Simulation summary

r²SCAN with HSE06 band edges run on Cu2BeSiS4 (space group I-42m, no. 121), Cr-on-Cu substitution (remark: further charges may be stable) finished: (2+/1+) defect level above the top of the valence band = 0.06 eV, (2+/1+) defect level below the bottom of the conduction band = 2.65 eV, (1+/0) defect level above the top of the valence band = 0.98 eV, (1+/0) defect level below the bottom of the conduction band = 1.73 eV, (0/2-) defect level above the top of the valence band = 2.55 eV, (0/2-) defect level below the bottom of the conduction band = 0.16 eV
r²SCAN with HSE06 band edges run on alpha-zinc thioaluminate, Al self-interstitial finished: (1+/0) defect level above the top of the valence band = 2.70 eV, (1+/0) defect level below the bottom of the conduction band = 0.73 eV, (0/1-) defect level above the top of the valence band = 3.06 eV, (0/1-) defect level below the bottom of the conduction band = 0.37 eV
DFT-HSE06 run on Ta2Ni3S8 (space group Pbam), Ni vacancy, site 2a at 0 0 0 finished: (0/1-) defect level above the top of the valence band = 0.45 eV, (0/1-) defect level below the bottom of the conduction band = 0.64 eV, (1-/2-) defect level above the top of the valence band = 0.80 eV, (1-/2-) defect level below the bottom of the conduction band = 0.29 eV
r²SCAN+rVV10 with HSE06 band edges run on In3AlSb4 (space group I-42m, no. 121), Mg-on-In substitution, 2a position with (x, y, z) = (0, 0, 0) finished: (0/1-) defect level above the top of the valence band = 0.02 eV, (0/1-) defect level below the bottom of the conduction band = 0.81 eV